Task: estimate the HSE06 result for the (100) surface of Ba4SbTe2Br (space group I4/mmm) (10.3 Å film).
Answer: IP 3.49 eV

Task: estimate the rVV10 result for a neutral Ag monovacancy in ZrNi4Ag (space group F-43m) (supercell of 24 atoms).
Answer: density of electronic states g(E) within roughly 0.4 eV on either side of the Fermi level 0.870 states/eV per atom

Q: What does LDA give for TiMn2Al (space group Fm-3m)?
A: The density of electronic states g(E) within roughly 0.4 eV on either side of the Fermi level is 0.877 states/eV per atom, the spin polarisation near the Fermi level is -68.75 % and the largest on-site spin moment is 1.672 μB.

Q: What does r2SCAN give for a (100)-oriented film of CaIrP (roughly 8 angstroms thick, using the ordered phase's crystallographic axes)?
A: The density of electronic states g(E) within roughly 0.2 eV on either side of the Fermi level is 0.427 states/eV per atom.